First-principles data

Compound, Space group, Case, Functional, Remark, Result
reaction Co(tmeda)Cl2* → CoCl2* + tmeda* on Si-terminated CoSi2(111) precovered with 8.1 H per nm², -, "1.49 nm² cell, tmeda: tetramethylethylenediamine", RPBE//rev-vdW-DF2, an adsorbed state may be short-lived; it may split as it lands; the layer has a lower arrangement that the search missed, activation barrier from the adsorbed reactant 0.51 eV
clean Ru(0001), -, "band of the symmetric Ru-N stretch of N bonded to two C and two Ru (mixed with the Ru-C stretch of CH2 bonded to N and Ru; one mode per cell) at the reacting site after the step NMe2* → MeN=CH2* + H* (earlier: NMe2 is adsorbed alone), A_cell = 1.0 nm²", rev-vdW-DF2, not checked against measurements; the product may have lower forms, "infrared intensity (per cell, field normal to the surface) 0.1 km/mol"
(0001) face of alpha-quartz SiO2 bearing 9.7 fluorine atoms per square nanometer, -, "etch step (*O)SiF3 + CH3F(g) → *OCH3 + SiF4(g) (CH3F breaking the last Si-O back bond; once the site has reacted with 1 HF), 1.44 nm² slab model", rev-vdW-DF2//r2SCAN+rVV10, r2SCAN+rVV10 missed its lab check on barriers; a barrierless path may exist; a higher saddle may lie on the way; other bonds change too; the saddle covers only a later part of the step; the saddle covers only part of the step, reverse barrier (from the adsorbed products) 3.31 eV
Hf_1 on clean TaC(100), -, -, transition-state theory on RPBE with r2SCAN+rVV10's prefactor, "the same calculation in r2SCAN+rVV10 missed its lab check on barriers; only a scale, as the barrier is under 3 kT", rate per path of hopping in the easiest direction (100 °C) 4.6e+10 s⁻¹; rate per path of hopping in the easiest direction (250 °C) 1.1e+11 s⁻¹; rate per path of hopping in the easiest direction (400 °C) 1.7e+11 s⁻¹
β-Si3N4, P63/m, "Ge on Si's site next to Ge on Si's site, net spin 1 μB at charge -1 and 0 μB at charge -2, in a metastable form at charge -2", HISS + one-dimensional multiphonon theory with HSE06 coupling, "one charge is never the lowest (negative U); such values missed their lab check badly, and real capture can be far faster", direct multiphonon capture cross-section at 300 K (electron capture at charge -1) 3.4e-18 cm²
CuAl2, I4/mcm, "free-standing 0.8 nm thick (100) film, 8 atomic layers, both faces Al-terminated and cut 1.09 Å above the next Al layer, with 3.5 N atoms/nm² adsorbed in an ordered layer on the top face", r2SCAN meta-GGA, partly reconstructed from the ideal cut, height of N above the film's highest atom -1.11 Å; shortest distance from adsorbed N to Al 1.85 Å
solid Ca(C9H18N)2(tmeda) (C9H18N has SMILES CC1(C)CCCC(C)(C)[N-]1), -, "molecular solid, space group: C2/c, formula units per primitive cell: 2", PBE0-D4//rev-vdW-DF2, the same calculation in rev-vdW-DF2 missed its lab check on differences between like compounds, static sublimation energy (no vibrations) 130.7 kJ/mol; sublimation enthalpy at 298 K (estimated as the static energy minus 2RT) 125.7 kJ/mol; D4 dispersion part of the static sublimation energy 137.8 kJ/mol
c-BN, -, "Mg_B defect, lowest-energy configuration for each charge state", HSEsol, not checked against measurements, "lowest principal value of the elastic dipole (positive if it expands the crystal) (charge +1, Fermi level at the valence band top) 23.1 eV; middle principal value of the elastic dipole (positive if it expands the crystal) (charge +1, Fermi level at the valence band top) 24.0 eV; highest principal value of the elastic dipole (positive if it expands the crystal) (charge +1, Fermi level at the valence band top) 28.4 eV"
the reaction Rh(MeCp)* + O* → Rh* + cyclo[C(CH3)(O)CHCHCHCH]* on Rh(100), -, -, harmonic transition-state theory on r2SCAN+rVV10//rev-vdW-DF2, "the same calculation in rev-vdW-DF2 missed its lab check on barriers; the saddle is only one stage's, and another may be higher; DFT didn't follow the whole path", "log10 of the backward rate constant in s⁻¹ (300 °C, per site at unit coverages) 1.9"
OH-terminated amorphous InGaZnO4 (6.9 OH nm⁻²), -, "surface O atom (bonded to Ga, and to Si of the adsorbate; 0.4 Å above the adsorbate-free surface's top heavy atom) beside the adsorbed product of the step O-SiCl3* + H2O → O-SiCl2(OH)* + HCl (earlier: SiCl4 binds at O-H and loses Cl as HCl), adsorbed at a surface density of 0.86 × 10¹⁴ per cm²", HSE06 ΔSCF on r2SCAN+rVV10 geometries, "its lab check passed, but had no case like this; one small patch, and a learned potential made the glass; the surface is metastable, as it has a lower form; the product may have lower forms", "core-level O 1s binding energy (from the vacuum level of the adsorbate-free surface, calibrated to one measured line) 536.31 eV; core-level O 1s binding-energy shift (relative to the substrate's own line) 1.78 eV"
single He atom inserted into amorphous W2N, -, "in one cell, at the most stable site, with nearby atoms N 2.17, N 2.31, N 2.31, N 2.42, W 2.69, W 2.87, W 2.93, W 2.96, W 3.02, W 3.05, W 3.06, W 3.11 Å away, without zero-point energy", RPBE on rescaled r2SCAN geometries, not checked against measurements; a learned potential made the glass, "solution energy at the most stable site (per atom, from He gas) 1.03 eV"
pristine C54 TiSi2(001), -, "surface Ti atom (bonded to 8 Si, and to Cl and Sn of the adsorbate; level with the adsorbate-free surface's top heavy atom; one of 2 alike) beside reacted SnCl4 (split into Cl2Sn (on Si and Ti) and 2 × Cl (on Ti)), adsorbed at a surface density of 0.64 × 10¹⁴ per cm²", PBEsol ΔSCF on r2SCAN+rVV10 geometries, "its lab check passed, but had no case like this; the thin slab distorts; the surface is metastable, as it has a lower form; its calibration, in a metal, may not carry over; other products may be lower", "core-level Ti 2p3/2 binding energy (from the Fermi level, calibrated to one measured line) 454.10 eV"
α-Al2O3, R-3c, "C on Al's site next to Zn on Al's site, in its lowest form at each charge", HSE06 hybrid DFT, not checked against measurements, "relaxation volume (charge -1, Fermi level at the valence band top) 5.2 Å³; relaxation volume (charge -1, Fermi level at the conduction band bottom) -3.0 Å³"
wurtzite GaN, #186, "Al_Ga-Li_Ga pair, charge -1, spin 1/2, about C1 symmetry, nucleus: Li with 3 N at 1.96 to 1.98 Å, part of the defect, 2.45 Å from the atom with the most spin", HSE06 hybrid DFT, -, principal ⁷Li hyperfine value (smallest in size) -1.49 MHz; principal ⁷Li hyperfine value (middle in size) -8.84 MHz; principal ⁷Li hyperfine value (largest in size) -8.87 MHz
MgO, Fm-3m, "Os on Mg's site, charge +2, spin 1, about D4h symmetry, nucleus: O with 1 Os at 1.98 Å and 5 Mg at 2.17 to 2.30 Å, 1.98 Å from the atom with the most spin, mean of 2 alike", HSE06 hybrid DFT, -, isotropic ¹⁷O hyperfine coupling a -4.82 MHz; axial ¹⁷O hyperfine coupling b (A∥ = a + 2b) 6.34 MHz; quadrupole coupling eQVzz/h of ¹⁷O -3.42 MHz; field-gradient asymmetry η 0.00; net spin on the atom (in its Voronoi cell) 0.146 electrons; net s spin on the atom (in its PAW sphere) 0.002 electrons
the reaction Ni(acac)2* → Ni(CH3C(O)CC(CH3)O)(acac)* + H* on Al/Ni-terminated NiAl(110) precovered with 4.9 C2H5 per nm², -, "1.64 nm² cell, acac: acetylacetonate", RPBE//rev-vdW-DF2, "the reactant is unbound in this method, so this means little", activation barrier from the adsorbed reactant 4.39 eV
isolated Mg adatom at the A-type step (square microfacet) of Ni(111), -, -, transition-state theory on RPBE, the same calculation in r2SCAN+rVV10 missed its lab check on barriers, rate per path of hopping along the step's foot (25 °C) 7.8e+09 s⁻¹; rate per path of hopping along the step's foot (100 °C) 2.7e+10 s⁻¹; rate per path of hopping along the step's foot (250 °C) 1.1e+11 s⁻¹
cluster of 2 Ta atoms on a MoSe2 monolayer, -, -, r2SCAN+rVV10, "this method missed its lab check; reactions weren't searched for, so a lower one may exist", "energy of a form that breaks surface bonds, relative to the lowest intact form -4.77 eV"
single interstitial Al atom in a-GeSe, -, "in the +3 charge state, mean over the most stable site of each cell", r2SCAN meta-GGA, a learned potential made the glass, Bader charge of Al 2.16 e; net spin moment 0.0 μB
a single Pd adatom at a B step (with a triangular microfacet) of Al(111), -, -, transition-state theory on RPBE with r2SCAN+rVV10's prefactor, "the same calculation in r2SCAN+rVV10 missed its lab check on barriers; the adatom is metastable, as it's lower once it enters or rearranges the surface; the prefactor is assumed, and may be tenfold off; only a scale, as the barrier is under 3 kT", rate per path of descending the step by exchange (25 °C) 1.1e+11 s⁻¹; rate per path of descending the step by exchange (100 °C) 1.9e+11 s⁻¹; rate per path of descending the step by exchange (250 °C) 3.6e+11 s⁻¹; rate per path of descending the step by exchange (400 °C) 5.2e+11 s⁻¹
zinc blende AlN with Be on 16.7% of the cation sites and Ti on 16.7% of the cation sites, -, "stress-free, one quasi-random Al32Be8Ti8N48 cell", r2SCAN meta-GGA, not checked against measurements, energy relative to the wurtzite phase 43.1 meV per formula unit
clean InP(110), -, "band of the Mo-Cl stretch of Cl bonded to Mo (one mode per cell) at the reacting site after the step MoO2Cl2 → MoO2Cl* + Cl*, A_cell = 1.5 nm²", DFT (PBEsol), the product may have lower forms, mean length of the stretching bonds 2.230 Å
the aqueous cleavage of the Si-Si bond of Si(SiH3)2F-SiH3 (a cluster model of silicon) by water (helped by H3PO4), -, "3 further explicit waters, etchant at 1 mol/L, an alternative to the lowest path found, associative path", ωB97M-V/SMD//B3LYP-D4, this method missed its lab check, Gibbs energy barrier at 25 °C (largest rise from the reactants or any minimum reached first) 118.8 kJ/mol
CCHCHCHCO* fragmentation step giving CHCHCHC* + CO* on an Ir(100) slab, -, -, rev-vdW-DF2, -, C-C distance in the transition state (breaking bond) 1.71 Å; magnitude of the transition state's imaginary frequency (rigid slab) 317 cm-1; net Bader charge on the adsorbate in the transition state -0.66 e; zero-point correction to the forward barrier -0.02 eV